DFT results

| Crystal | Space group | Functional | Result |
|---|---|---|---|
| Mg2Zn2PBr5 | P21/m | DFT-r2SCAN | theoretical bandgap 1.0 eV |
| AgCuCdSiTe4 | I-4 | HSE06+D3 | net magnetization 0.0 Bohr magnetons per atom |
| ReSb5O12(SO4)4 | P-1 | r2SCAN+rVV10 | net magnetization 0.0 Bohr magnetons per atom |
| KLiAgSbS4 | I-4 | r2SCAN+rVV10 | volume 24 Å3/atom |